Calculated properties

Calculations on ScMg2Rh in No. 63 with r2SCAN yield an average Bader volume of Sc of 13.9 Å³, an average Bader volume of Mg of 9.8 Å³ and an average Bader volume of Rh of 45.0 Å³.
Calculations on Fr2AgAmBr6 in No. 225 with r2SCAN+rVV10 yield an average Bader volume of Fr of 44.8 Å³, an average Bader volume of Ag of 19.1 Å³, an average Bader volume of Am of 20.4 Å³ and an average Bader volume of Br of 38.5 Å³.
Calculations on Fr3MgH5 in I4/mcm with r2SCAN+rVV10 yield an average Bader volume of Fr of 43.0 Å³, an average Bader volume of Mg of 7.1 Å³ and an average Bader volume of H of 17.7 Å³.
With r2SCAN, we obtain for Hf4AuZn3 in No. 25 an average Bader volume of Hf of 16.8 Å³, an average Bader volume of Au of 24.7 Å³ and an average Bader volume of Zn of 18.6 Å³.
Calculations on Ag6MgMo10O33 in No. 1 with r2SCAN+U yield an average Bader volume of Ag of 18.8 Å³, an average Bader volume of Mg of 5.4 Å³, an average Bader volume of Mo of 9.4 Å³ and an average Bader volume of O of 14.2 Å³.
Calculations on Na2LiCrF6 in P21/c with r2SCAN+U yield an average Bader volume of Na of 8.0 Å³, an average Bader volume of Li of 2.9 Å³, an average Bader volume of Cr of 7.4 Å³ and an average Bader volume of F of 13.8 Å³.
Calculations on Mn4(PO4)3 in Cc with r2SCAN+U yield an average Bader volume of Mn of 10.2 Å³, an average Bader volume of P of 2.8 Å³ and an average Bader volume of O of 14.1 Å³.
With r2SCAN+U, we obtain for CuZnRhO4 in No. 74 an average Bader volume of Cu of 9.1 Å³, an average Bader volume of Zn of 10.8 Å³, an average Bader volume of Rh of 10.8 Å³ and an average Bader volume of O of 11.4 Å³.